{"compound": "clean TaC(100) with adsorbed H2S", "system": "undissociated, 0.78 molecules/nm²", "method": "r2SCAN+rVV10", "remark": "this method missed its lab check", "adsorption energy (negative if bound) [eV]": -0.79}
{"compound": "an O vacancy holding one H in amorphous In-Zn oxide (In:Zn = 1:3)", "system": "charge +1, with H bonded to Zn at 1.78 Å, In at 1.90 Å, and 2.74 Å from the nearest O", "method": "r²SCAN", "remark": "a learned potential made the glass; this method's wavenumbers just missed their lab check", "highest harmonic wavenumber of H [cm-1]": 1360, "Bader charge of H [e]": -0.45}
{"compound": "anatase cell of 8 TiO2 units with 2 Sc and 1 Mo occupying Ti positions", "system": "lowest-energy config. found, stress = 0, SG Cm", "method": "r2SCAN+rVV10", "remark": "not checked against measurements", "effective coordination number of Sc": 5.9, "largest displacement of Sc from its ideal site [Å]": 0.08, "mean bond length of Mo [Å]": 1.896, "shortest bond of Mo [Å]": 1.850, "effective coordination number of Mo": 5.8, "largest displacement of Mo from its ideal site [Å]": 0.03}
{"compound": "V_O in amorphous In-Ga-Zn-O (In:Ga:Zn = 2:1:1 at. ratio)", "system": "independent structural model 1 with 171 atoms", "method": "HSE", "remark": "a learned potential made the glass; not checked against measurements; the RPA puts such levels lower in energy; corrected for the glass's own relaxation", "transition level below conduction band (+2/0, between each charge's most stable site) [eV]": -0.20}
{"compound": "ligand-exchange reaction WOCl4 + SiH3N(CH3)2 → WO(N(CH3)2)Cl3 + SiH3Cl in the gas phase", "method": "PW6B95-D3(BJ)//ωB97X-D3(BJ)", "remark": "not checked against measurements", "reaction enthalpy at 298 K [kJ/mol]": -65.0}
{"compound": "fluorinated wurtzite ZnO(10-10) with 11.9 F/nm²", "system": "ligand transfer F* + SiCl4 → Cl* + SiFCl3, which hands Cl to a top Zn atom (originally bonded to 4 F and 1 O; already with 1 Cl in place of as many F), 1.34 nm² supercell", "method": "r2SCAN+rVV10", "remark": "the surface is metastable, as it has a lower form", "Cl-Zn distance at the transition state (a bond that the reaction forms) [Å]": 3.25, "Si-F distance at the transition state (a bond that the reaction forms) [Å]": 1.94, "Si-Cl distance at the transition state (a bond that the reaction breaks) [Å]": 2.18, "F-Zn distance at the transition state (a bond that the reaction breaks) [Å]": 2.06, "lower bound on the transition state's imaginary frequency [cm-1]": 37}
{"compound": "gaseous CuC5F3H9O5P in the saturated vapor over solid Cu4(C3H9O3P)4(O2CCF3)4 (C3H9O3P has SMILES COP(OC)OC)", "system": "P-1 molecular crystal, primitive cell of 2 formula units, disorder represented by an ordered model", "method": "r2SCAN-D4//rev-vdW-DF2", "remark": "the same calculation in rev-vdW-DF2 missed its lab check on differences between like compounds; melting and decomposition are ignored; this method overstates metal-organics' vapor pressures, on average over tenfold; a very soft mode may overstate the entropy and pressure", "mole fraction (at the temperature where the vapor pressure is 1 Torr)": 0.80}
{"compound": "cubic BAs", "space_group": "F-43m", "system": "pair made of a hydrogen interstitial and an arsenic-on-boron antisite defect (H_i–As_B), lowest-energy configuration for each charge state", "method": "r²SCAN", "remark": "not checked against measurements", "transition level above valence band (+1/0) [eV]": 1.15, "pressure coefficient of the transition level's height above the valence band (+1/0) [meV/GPa]": -3, "pressure coefficient of the transition level's depth below the conduction band (+1/0) [meV/GPa]": -4}
{"compound": "amorphous InGaZnO4 of low density (5.53 g/cm³)", "system": "O atom (bonded to 1 In, 1 Ga and 2 Zn; 3.24 Å from the defect) at interstitial H (charge +1; as a hydroxyl; nearest metals Zn at 2.5 Å, Ga at 2.7 Å, In at 2.8 Å, Zn at 2.9 Å and Zn at 3.0 Å)", "method": "r²SCAN", "remark": "not checked against measurements; a learned potential made the glass; without the cell's charged background, about 0.2 eV higher per unit of positive charge; with the core hole its sign may differ", "initial-state O 1s binding-energy shift (relative to its element's mean in the defect-free film) [eV]": -0.02, "initial-state O 1s binding-energy shift (relative to the same atom without the defect) [eV]": 0.00}
{"compound": "polar orthorhombic (Pca21) Hf0.5Zr0.5O2 with Sc on 6.25% of the cation sites and compensating vacancies on 1.56% of the O sites", "system": "(001) film at +3% biaxial strain, one quasi-random Hf15Zr15Sc2O63 cell, single domain, axis 1 the long one and 3 along the polarization as counted from fluorite", "method": "GGA-PBEsol", "remark": "not checked against measurements", "elastic constant C11 [GPa]": 167, "elastic constant C22 [GPa]": 324, "elastic constant C33 [GPa]": 321, "elastic constant C23 [GPa]": 95, "elastic constant C13 [GPa]": 49, "elastic constant C12 [GPa]": 33}
{"compound": "toluene adsorbed on hydroxylated α-Al2O3(0001), with 15.3 bridging OH per nm²", "system": "undissociated, 0.73 molecules/nm²", "method": "HSE06-D3//r2SCAN+rVV10", "remark": "not checked against measurements", "adsorption energy (negative if bound) [eV]": -0.72}
{"compound": "bcc Mo(211) with 8.2 H atoms per nm², deposited at random and annealed", "system": "mean of 2 samples, 146 Å² surface cell", "method": "r2SCAN + Boltzmann transport", "remark": "this method missed its lab check", "diffuseness 1 - p of electron scattering (share of drift momentum lost, 0 if specular)": 0.618, "added resistivity times thickness per surface of a thick film (averaged over current directions) [μΩ cm nm]": 7.09, "added resistivity times thickness per surface of a thick film (current along [1-1-1]) [μΩ cm nm]": 5.92, "added resistivity times thickness per surface of a thick film (current along [01-1]) [μΩ cm nm]": 8.26}
{"compound": "adsorbed CF on bare Cu(111)", "system": "undissociated, 1.14 molecules/nm²", "method": "vdW-DF2", "remark": "the same calculation in r2SCAN+rVV10 missed its lab check", "adsorption energy (negative if bound) [eV]": -2.61}
{"compound": "a-Al2O3 between two TiN(001) contacts (5.2 extra O/nm²)", "system": "O atom (bonded to 2 Al at 1.83 to 1.89 Å and 1 La at 2.39 Å; bonded to the added La; 4.2 Å into the amorphous Al2O3 from the electrode's outer plane) at La on Al's site (3.6 Å into the amorphous Al2O3 from the electrode's outer plane) in a stack", "method": "PBEsol ΔSCF on r2SCAN geometries", "remark": "atoms' shifts narrowly missed their lab check; one small model of the interface; the stack has a lower, rebuilt form; includes a wider rearrangement of the stack; atoms move off their sites", "core-level O 1s binding-energy shift (relative to the same atom without the defect) [eV]": -0.17, "initial-state part of the O 1s shift (relative to the same atom without the defect) [eV]": 0.08, "final-state (screening) part of the O 1s shift (relative to the same atom without the defect) [eV]": -0.25}
{"compound": "decomposition of adsorbed CH3C(CH3)NCCH2 to adsorbed CH3C(CH3)NC and adsorbed CH2 on Ni/Si-terminated NiSi(111)", "method": "rev-vdW-DF2", "C-C distance in the transition state (breaking bond) [Å]": 2.03, "magnitude of the transition state's imaginary frequency (rigid slab) [cm-1]": 337, "net Bader charge on the adsorbate in the transition state [e]": -2.62, "zero-point correction to the forward barrier [eV]": -0.08}
{"compound": "otherwise uncovered (10-10) surface of Al0.5Ga0.5N", "system": "reaction H* + H* → H2(g) (recombinative desorption) at two bonded surface atoms (Ga-H and N-H), 1.27 nm² supercell", "method": "transition-state theory on rev-vdW-DF2//r2SCAN+rVV10", "remark": "r2SCAN+rVV10 missed its lab check on barriers; one random arrangement of the alloy", "log10 of the rate constant of crossing the barrier in s⁻¹ (700 °C)": 1.7, "log10 of the rate constant of crossing the barrier in s⁻¹ (900 °C)": 3.7, "log10 of the rate constant of crossing the barrier in s⁻¹ (1100 °C)": 5.1}